Calculations on rock-salt GaP (Fm-3m) with DFT-PBEsol yield an electronic density of states near the Fermi level (within about 0.2 eV) of 0.528 states/eV per atom, a mean Fermi speed of 8.390 10⁵ m/s and a relative energy vs. the sphalerite-type polymorph of 346.7 meV per atom. With DFT-r2SCAN, we obtain for Cu₂CdGeO₄ (P-3m1) an electronic density of states near the Fermi level (within about 0.2 eV) of 0.409 states/eV per atom, a spin polarization near EF of -60.98 % and a max. atomic spin moment ms of 0.213 μ_B. Calculations on Au₃Cu₃Sn₂ (P-6m2) (-1% (0001) biaxial strain) with revPBE+SOC yield an electronic density of states near the Fermi level (within about 0.2 eV) of 0.273 states/eV per atom. With DFT-PBE, we obtain for Fe₂ZrSi₂ (I4/mmm) (-1.2% (001) biaxial strain) an electronic density of states near the Fermi level (within about 0.2 eV) of 0.860 states/eV per atom, an energy difference ΔE with respect to the unstrained lattice of 3.298 meV per atom and an average in-plane stress (σxx + σyy)/2 (tensile > 0) of -3.133 GPa. With DFT-PBE, we obtain for SnC (P6₃/mmc) (using the TiC cell parameters) an electronic density of states near the Fermi level (within about 0.2 eV) of 0.158 states/eV per atom and a mean Fermi speed of 5.296 10⁵ m/s. Calculations on CuSiSb2 (P4/mmm) (at 2 GPa) with DFT-PBE yield an electronic density of states near the Fermi level (within about 0.2 eV) of 0.487 states/eV per atom. Calculations on Mg₅Au (R32) with DFT (LDA) yield an electronic density of states near the Fermi level (within about 0.2 eV) of 0.300 states/eV per atom. With PBE+D3, we obtain for InAuP₂ (P-4m2) an electronic density of states near the Fermi level (within about 0.2 eV) of 0.230 states/eV per atom and a mean Fermi speed of 6.096 10⁵ m/s. With DFT-r2SCAN, we obtain for PtCu (Pm-3m) an electronic density of states near the Fermi level (within about 0.2 eV) of 0.986 states/eV per atom and a mean Fermi speed of 3.325 10⁵ m/s. With AM05, we obtain for Ru (Im-3m) an electronic density of states near the Fermi level (within about 0.2 eV) of 1.895 states/eV per atom. With DFT-PBE, we obtain for ZrNb₄N₅ (I4/mmm) an electronic density of states near the Fermi level (within about 0.2 eV) of 0.389 states/eV per atom. Calculations on PbCr2SnO6 (P4mm) with DFT (LDA) yield an electronic density of states near the Fermi level (within about 0.2 eV) of 0.392 states/eV per atom, a spin polarization near EF of 99.94 % and a max. atomic spin moment ms of 1.983 μ_B. Calculations on Hf₄VCN₄ (R3m) with DFT-PBEsol yield an electronic density of states near the Fermi level (within about 0.2 eV) of 0.428 states/eV per atom. With DFT (LDA), we obtain for Al₂Se₂Te (R3m) an electronic density of states near the Fermi level (within about 0.2 eV) of 0.205 states/eV per atom. With DFT-PBEsol, we obtain for Sr₂ZrNbO₆ (I4/m) an electronic density of states near the Fermi level (within about 0.2 eV) of 0.241 states/eV per atom. Calculations on a two-dimensional structure of MoReSe₄ with revPBE yield an electronic density of states near the Fermi level (within about 0.2 eV) of 0.417 states/eV per atom. Calculations on SrTiNi₂Zn (Amm2) (-1% (001) biaxial strain) with DFT-PBEsol yield an electronic density of states near the Fermi level (within about 0.2 eV) of 0.795 states/eV per atom, an energy difference ΔE with respect to the unstrained lattice of 0.746 meV per atom and an average in-plane stress (σxx + σyy)/2 (tensile > 0) of -0.562 GPa. With DFT-PBE, we obtain for A15 V3Au (Pm-3n) an electronic density of states near the Fermi level (within about 0.2 eV) of 1.756 states/eV per atom. Calculations on ordered CoGe₀.₄Si₀.₆ (P4/mmm) (-0.5% (001) biaxial strain) with DFT-PBE yield an electronic density of states near the Fermi level (within about 0.2 eV) of 0.584 states/eV per atom, a spin polarization near EF of -23.37 %, a max. atomic spin moment ms of 0.656 μ_B, an energy difference ΔE with respect to the unstrained lattice of 0.386 meV per atom and an average in-plane stress (σxx + σyy)/2 (tensile > 0) of -1.040 GPa. Calculations on SnTiN2 (R-3m) with DFT-r2SCAN yield an electronic density of states near the Fermi level (within about 0.2 eV) of 0.160 states/eV per atom and a mean Fermi speed of 3.005 10⁵ m/s. With DFT-PBEsol, we obtain for TiMoN2 (Pmm2) an electronic density of states near the Fermi level (within about 0.2 eV) of 0.084 states/eV per atom. With r2SCAN+D3(BJ), we obtain for HfTiSe₂Te₂ (P3m1) (remark: doubtful) an electronic density of states near the Fermi level (within about 0.2 eV) of 0.208 states/eV per atom. With DFT-PBEsol, we obtain for CoGe₂ (I4/mmm) an electronic density of states near the Fermi level (within about 0.2 eV) of 0.572 states/eV per atom, a mean Fermi speed of 4.972 10⁵ m/s and a relative total energy (Cmce phase taken as zero) of 346.0 meV per atom. Calculations on Cs₂PtAuO₆ (Fm-3m) (at p = 10 GPa) with DFT-PBEsol yield an electronic density of states near the Fermi level (within about 0.2 eV) of 1.013 states/eV per atom.